Simulation summary

Q: What does HSE06 give for hydrogen interstitial near the heterointerface of an amorphous Al₂O₃ film on amorphous Si₃N₄ (0.5 Å into the amorphous Al2O3 from interface 2, bonded to 1 O at charge +1, bonded to 2 Al at charge -1) (remark: one site in one model; the H stays a proton, with its electrons on the stack's own atoms; its depth differs with its charge; this method missed its lab check)?
A: The effective U for charge state 0 is -1.24 eV.

Task: estimate the r2SCAN result for interstitial O near the orthorhombic Hf₀.₅Zr₀.₅O₂(100)/amorphous SiO₂ interface (4.4 Å into the amorphous SiO2 from interface 1, bonded to 2 Si at charge 0, bonded to 2 Si at charge -2) (remark: one site in one model; the defect moves or rebonds away from this site; not converged with the cell's size; its depth differs with its charge; the same calculation in HSE06 missed its lab check).
Answer: effective U for charge state -1 1.69 eV

Task: estimate the TASK result for interstitial C near the interface of SiO2 on the polar faces of 4H-SiC (model 3) (1.5 Å into the 4H-SiC from interface 1, the Si face, (0001), of 4H-SiC against SiO2, bonded to 2 C + 1 Si at charge +2, bonded to 1 C + 3 Si at charge -2) (remark: one site in one model; the defect moves or rebonds away from this site; its depth differs with its charge; the same calculation in HSE06 missed its lab check).
Answer: effective U for charge state +1 1.65 eV and effective U for charge state 0 0.98 eV

Task: estimate the r2SCAN result for a Ga vacancy near the Si₃N₄ interface on both polar faces of Al₀.₂₅Ga₀.₇₅N (5.8 Å into the Al0.25Ga0.75N from interface 1, the metal face, (0001), of Al0.25Ga0.75N against Si3N4, at a site bonded to 4 N) (remark: one site in one model; the defect moves or rebonds away from this site; a broken-symmetry spin state; the same calculation in HSE06 missed its lab check).
Answer: effective U for charge state +2 0.77 eV and effective U for charge state +1 -2.01 eV

Task: estimate the HSE06 result for V_O near the Al₂O₃/GaAs(001) interface (As-terminated GaAs) (4.0 Å into the amorphous Al2O3 from interface 1, the upper As-terminated (001) face of GaAs against Al2O3, at a site bonded to 3 Al) (remark: one site in one model; not converged with the cell's size; a lower structure may be missing; this method missed its lab check).
Answer: effective U for charge state +1 -0.97 eV

Q: What does HSE06 give for C on Hf's site near the interface of monoclinic HfO2(001) on amorphous SiO2 (0.4 Å into the monoclinic HfO2 from interface 2, at a site bonded to 7 O) (remark: one site in one model; includes a wider rearrangement of the stack; this method missed its lab check)?
A: The effective U for charge state 0 is 4.46 eV.

Task: estimate the r2SCAN result for substitutional Zn on an Si site near the amorphous SiO₂/amorphous InGaZnO₄ interface (0.5 Å into the amorphous SiO2 from interface 2, at a site bonded to 4 O) (remark: one site in one model; includes a wider rearrangement of the stack; involves a charge at which the stack's own anions bond to each other; not converged with the cell's size; the same calculation in HSE06 missed its lab check).
Answer: effective U for charge state -1 0.48 eV

Task: estimate the HISS result for a gallium vacancy near the interface of HfO₂ with the (0001) surface of GaN (4.2 Å into the GaN from interface 2, the N face, (000-1), of GaN against HfO2, at a site bonded to 4 N) (remark: one site in one model; the defect moves or rebonds away from this site; the same calculation in HSE06 missed its lab check).
Answer: effective U for charge state +1 -1.27 eV and effective U for charge state 0 0.72 eV

Q: What does TASK give for interstitial H near the interface of SiO2 on Si(111) (9.0 Å into the Si from interface 2, bonded to 2 Si at charge +1, bonded to 1 Si at charge -1) (remark: one site in one model; the same calculation in HSE06 missed its lab check)?
A: The effective U for charge state 0 is -0.07 eV.

Q: What does TASK give for chlorine interstitial near the heterointerface of an amorphous Al₂O₃ film on amorphous InGaZnO₄ (0.9 Å into the amorphous InGaZnO4 from interface 1, bonded to 1 Ga + 1 Zn at charge +1, bonded to 1 Ga + 1 Zn at charge -1) (remark: one site in one model; includes a wider rearrangement of the stack; involves a charge at which the stack's own anions bond to each other; the defect moves or rebonds away from this site; not converged with the cell's size; the same calculation in HSE06 missed its lab check)?
A: The effective U for charge state 0 is -0.75 eV.

Q: What does HSE06 give for an O vacancy near the interface of orthorhombic Hf0.5Zr0.5O2(100) on amorphous Al2O3 (0.1 Å into the amorphous Al2O3 from interface 2, at a site bonded to 2 Al + 1 Hf + 1 Zr) (remark: one site in one model; a lower structure may be missing; this method missed its lab check)?
A: The effective U for charge state +1 is -0.35 eV.

Task: estimate the r2SCAN result for vacant O site near the boundary between non-crystalline ZrO₂ and non-crystalline SiO₂ (5.7 Å into the amorphous ZrO2 from interface 2, at a site bonded to 3 Zr) (remark: one site in one model; the same calculation in HSE06 missed its lab check).
Answer: effective U for charge state 0 0.96 eV and effective U for charge state -1 0.15 eV

Task: estimate the HSE06 result for an Al vacancy close to the SiO₂/Al₀.₂₅Ga₀.₇₅N interface for the two polar orientations of Al₀.₂₅Ga₀.₇₅N (5.9 Å into the Al0.25Ga0.75N from interface 1, the metal face, (0001), of Al0.25Ga0.75N against SiO2, at a site bonded to 4 N) (remark: one site in one model; not converged with the cell's size; an unsure charge correction; this method missed its lab check).
Answer: effective U for charge state -2 0.50 eV

Task: estimate the HSE06 result for substitutional In on the As site near the In-terminated InAs(001) surface covered with HfO₂ (5.0 Å into the InAs from interface 2, the lower cation-terminated (001) face of InAs against HfO2, at a site bonded to 4 In) (remark: one site in one model; includes a wider rearrangement of the stack; this method missed its lab check).
Answer: effective U for charge state +2 0.11 eV

Task: estimate the r2SCAN result for vacant O site near the boundary between non-crystalline La₂O₃ and non-crystalline HfO₂ (3.2 Å into the amorphous HfO2 from interface 2, at a site bonded to 3 Hf) (remark: one site in one model; the same calculation in HSE06 missed its lab check).
Answer: effective U for charge state 0 0.54 eV and effective U for charge state -1 0.26 eV

Task: estimate the HSE06 result for a near-interface H_i at the GaN(0001)/pseudomorphic Al₀.₅Ga₀.₅N interface (2.7 Å into the GaN from interface 1, the Ga face, (0001), of GaN against Al0.5Ga0.5N, bonded to 1 N at charge +1, bonded to 3 Ga at charge -1) (remark: one site in one model; its depth differs with its charge; this method missed its lab check).
Answer: effective U for charge state 0 -1.76 eV